First-principles data

Task: estimate the DFT (r2SCAN) result for the (100) surface of La6Rh5 [Pnnm].
Answer: work function φ 2.19 eV